First-principles data

When a surface Ru atom (bonded to 9 Ru, and to I of the adsorbate; level with the adsorbate-free surface's top heavy atom; one of 5 alike) beside reacted SiH2I2 (split into Si (on Ru), 2 × H (on Ru) and 2 × I (on Ru)) on bare Ru(0001) (coverage 0.99 per nm²) is calculated with PBEsol ΔSCF on r2SCAN+rVV10 geometries (remark: its lab check passed, but had no case like this; other products may be lower), the BE(Ru 3d5/2) relative to the Fermi edge with single-line experimental calibration is 279.71 eV and the ruthenium 3d5/2 core-electron binding energy shift (ΔCEBE) from the same level in the substrate is -0.28 eV.